Computed values

* CeLaSi4 (space group No. 191): DFT-PBE net moment 0.0 μB per atom
* B2O6SnZn (space group No. 148): DFT (r2SCAN) net moment 0.0 μB per atom
* AgHSc (space group No. 129): DFT (r2SCAN) energy of formation -0.5 eV per atom
* Br4K2Pd (space group No. 123): DFT (r2SCAN) electronic permittivity 3.07